Relaxed structures from a DFT study of interstitial Ta in MgZn7Se8 (F-43m)

They can include metastable forms and reference structures, such as a clean host or a free molecule. Learned potentials proposed many of the starting structures, and made any amorphous part.

A periodic cell (Mg4Se32TaZn28, net moment 1 μB), relaxed in DD-RSH-CAM with forces of up to 0.11 eV/Å left:
65
Lattice="0 11.4043 0 -11.4043 0 0 0 0 11.4043" pbc="T T T"
Zn -5.751 0.003 0.004
Zn -8.622 2.857 0.025
Zn -2.883 8.554 0.024
Mg -5.761 5.677 0.057
Se -4.192 1.374 1.341
Se -10.118 7.316 1.318
Se -9.996 1.407 1.438
Se -7.128 9.938 1.425
Se -1.494 9.987 1.449
Se -7.332 4.339 1.481
Se -1.453 4.302 1.454
Se -4.265 7.124 1.456
Zn -5.555 2.711 2.731
Zn -8.8 5.883 2.662
Zn -11.398 2.857 2.821
Zn -8.603 11.341 2.815
Zn -2.854 0.002 2.897
Zn -2.903 5.7 2.908
Zn -5.717 8.492 2.864
Zn -0.087 8.611 2.886
Se -7.197 1.309 4.228
Ta -7.071 4.146 4.23
Se -9.906 4.278 4.157
Se -4.263 9.927 4.25
Se -1.442 1.476 4.289
Se -7.126 6.99 4.268
Se -1.449 7.138 4.272
Se -9.99 9.941 4.295
Se -4.298 4.406 4.474
Zn -11.4 0.021 5.676
Mg -11.353 5.673 5.662
Zn -8.549 8.479 5.696
Zn -2.791 8.608 5.691
Mg -5.712 11.382 5.696
Zn -8.582 2.709 5.801
Zn -2.879 2.874 5.765
Zn -5.53 5.892 5.963
Se -7.035 4.342 7.133
Se -7.172 9.932 7.141
Se -1.401 10.029 7.136
Se -10.031 1.421 7.183
Se -4.279 1.431 7.16
Se -1.442 4.296 7.152
Se -9.972 7.136 7.156
Se -4.169 7.327 7.27
Zn -8.531 0.012 8.548
Zn -8.542 5.715 8.535
Zn -0.006 8.565 8.544
Zn -2.858 0.017 8.561
Zn -5.671 2.873 8.566
Zn -0.017 2.916 8.568
Zn -2.84 5.72 8.586
Zn -5.737 8.631 8.63
Se -1.448 1.478 9.936
Se -9.962 9.987 9.919
Se -7.143 1.47 9.99
Se -9.986 4.313 9.976
Se -4.263 4.286 9.986
Se -7.151 7.144 9.959
Se -1.433 7.164 9.989
Se -4.276 10.023 10.015
Zn -8.54 8.596 11.339
Zn -2.815 2.899 11.38
Zn -0.04 5.707 11.4
Mg -0.035 11.397 11.375
